Calculated properties

formula  space group  system  method  remark  result
zinc-blende GaAs  -  interstitial H, global-minimum configuration found for each charge state  DD-r2SCAN  -  relaxation volume in charge state -1 with the Fermi level at the valence band maximum 3.1 Å^3; V_rel (q = -1, EF = CBM) -15.0 Å^3; sensitivity of the defect formation energy to biaxial tensile strain in the (001) plane, charge state -1, electron chemical potential at the VBM -17 meV/%; minimum ∂E_form/∂ε over orientations, uniaxial tension along [110] with lateral relaxation, charge state -1, Fermi level at Ev -12 meV/%; max ∂E_form/∂ε for [110] uniaxial stress, tension positive, maximum taken over orientations, charge state q = -1, εF = VBM -4 meV/%
wurtzite AlN  #186  interstitial O, global-minimum configuration found for each charge state  r²SCAN  not checked against measurements  relaxation volume in charge state 0 9.4 Å^3; strain derivative of the formation energy in charge state 0 under tensile biaxial strain in the (001) plane -102 meV/%; lowest slope of formation energy vs. tensile strain among defect orientations, uniaxial stress along [100], charge 0 -53 meV/%; strain sensitivity of the defect formation energy under [100] uniaxial tensile stress, signed maximum over orientations (q = 0) -4 meV/%
wurtzite GaN  P63mc  Li on Ga's site next to a vacancy of N, in its lowest form at each charge  r²SCAN  not checked against measurements  relaxation volume in charge state -1 with the Fermi level at the valence band maximum -2.6 Å^3; V_rel (q = -1, EF = CBM) -8.4 Å^3; sensitivity of the defect formation energy to biaxial tensile strain in the (001) plane, charge state -1, electron chemical potential at the VBM 109 meV/%; first derivative of the defect formation energy with respect to tensile strain, [100] uniaxial stress, q = -1, Fermi level pinned at the top of the valence band 37 meV/%
diamond-cubic Ge  Fd-3m  As on Ge's site next to interstitial H, in its lowest form at each charge  HSE06  -  relaxation volume in charge state 0 6.2 Å^3; strain derivative of the formation energy in charge state 0 under tensile biaxial strain in the (001) plane -37 meV/%; lowest slope of formation energy vs. tensile strain among defect orientations, uniaxial stress along [110], charge 0 -31 meV/%; strain sensitivity of the defect formation energy under [110] uniaxial tensile stress, signed maximum over orientations (q = 0) -4 meV/%
wurtzite ZnO  P63mc  interstitial Hf, in the lowest form on its migration path  GGA-PBEsol  not checked against measurements  relaxation volume in charge state +4 with the Fermi level at the valence band maximum 31.4 Å^3; V_rel (q = +4, EF = CBM) 37.7 Å^3
alpha-quartz SiO₂  #154  interstitial H, ground-state configuration along the migration path  HSE06  a rival form or path lies close; not checked against measurements  relaxation volume in charge state -1 with the Fermi level at the valence band maximum 19.3 Å^3; V_rel (q = -1, EF = CBM) 2.4 Å^3
SiC  P63mc  Sn on Si's site at the stacking fault (4,1) on (0001), 4H polytype, Zhdanov numbers counted towards the Si face, charge 0  r2SCAN (VASP)  -  relaxation volume far from the fault 9.7 Å^3
monoclinic HfO₂  -  oxygen divacancy, global-minimum configuration found for each charge state  r²SCAN  not checked against measurements  relaxation volume in charge state +1 with the Fermi level at the valence band maximum -3.4 Å^3; V_rel (q = +1, EF = CBM) -2.5 Å^3